DFT results

formula; symmetry; case; method; remark; result
MnFe4; R-3m; (0001) surface, 8.0 Å film; r2SCAN; -; surface formation energy 2.84 J/m²
Al2Se5; C2/m, no. 12; -; TASK; -; calculated smallest valence-to-conduction band gap at the same k-point 2.161 eV
BaPd2InGe; P4/nmm, no. 129; -; PET-OMAD-S (machine-learned potential); without LO-TO splitting; highest Γ-point phonon frequency 185 cm⁻¹
Ca2Ir5B4; Fmmm, no. 69; neutral missing iridium atom (v_Ir) (site 1 of 3), 44-site supercell; PBEsol; -; electronic density of states near the Fermi level (within about 0.4 eV) 0.232 states/eV per atom
AgMnO2; C2/m, no. 12; -; vdW-DF-C09; not the ground state; "electronic density of states near the Fermi level (within about 0.2 eV) 0.090 states/eV per atom; spin polarization around the Fermi energy 43.08 %; largest atomic spin magnetic moment 3.623 μB"
Nb2MnSi2 (100); P4/mbm, no. 127; thickness t = 6.3 Å; HISS; not the ground state; calculated band gap 0.00 eV
Mg2Pt3Al (010); Cmmm, no. 65; thickness t = 6.2 Å; v2-sregTM; doubtful; electronic density of states near the Fermi level (within about 0.2 eV) 0.342 states/eV per atom
CrB-type YGe (110); -; thickness t = 7.9 Å; optB88-vdW; -; E_vac − EF 2.65 eV
La8Ir3RhAu3; R-3m; neutral La vacancy (6-fold site), 30-atom cell, from the pure elements; SevenNet-0 (machine-learned potential); -; E_form 3.61 eV
Co5NiAl6; P2/m, no. 10; -; PBEsol; -; formation enthalpy -0.63 eV/atom
Cs3NaS2; P-4m2, no. 115; -; WC; -; V/N 38.6 Å³/atom
MgYPd (001); Pnma, no. 62; thickness t = 8.6 Å; r2SCAN; -; surface formation energy 1.21 J/m²
Mn3Cu3Se8; R-3m; neutral Mn-on-Cu antisite (4-fold site), 28-atom cell; r2SCAN; -; "mean outward NN displacement Δr around the defect 0.046 Å; maximum host-atom displacement 0.056 Å"
SrAu2Ag2; I4/mmm, no. 139; indium-on-silver substitution (In_Ag), site fraction 1/10; r2SCAN+SOC; doubtful: it includes the strain energy of another functional's geometry; substitution energy -0.49 eV
TiBi2; Fddd, no. 70; -; PET-OMat-S (machine-learned potential); without LO-TO splitting; highest Γ-point phonon frequency 224 cm⁻¹
Sb2SnTe3Se2; P1, no. 1; -; SCAN0; -; calculated band gap 2.44 eV
Hg4SeTe3; Pmn2_1, no. 31; neutral interstitial hydrogen (H_i), 32-site supercell; HSE06; -; calculated E_LUMO − E_HOMO 0.000 eV
La2Pt3InGa4; P-4m2, no. 115; neutral indium antisite on the lanthanum site (In_La), 30-site supercell; r2SCAN; -; "mean outward NN displacement Δr around the defect 0.009 Å; maximum host-atom displacement 0.135 Å"
CaIrSn (10-10); P-62m, no. 189; thickness t = 12.4 Å; MACE-MPA-0 (machine-learned potential); -; surface formation energy 0.96 J/m²
Mo3S3SeTe2; Cm, no. 8; -; vdW-DF3-opt1; -; mh* (harmonic average over directions) 1.088 m_e
Ta7Cr; R-3m, no. 166; neutral interstitial boron (B_i), supercell size: 32 atoms, chemical potential limit: Cr-rich; PET-OMat-S (machine-learned potential); -; E_form -0.40 eV
Sr3HfV2O9; P-3m1; neutral H interstitial, 30-atom cell, from the pure elements; r2SCAN+rVV10; doubtful: it includes the strain energy of another functional's geometry; E_form 3.12 eV
La4PAsSb2; P2/m, no. 10; tellurium-on-antimony substitution (Te_Sb) (site 2 of 2), site fraction 1/8; r2SCAN; -; electronic density of states near the Fermi level (within about 0.4 eV) 0.147 states/eV per atom
NiPt3Ag5; Imm2; -; HSE06; -; calculated band gap 0.00 eV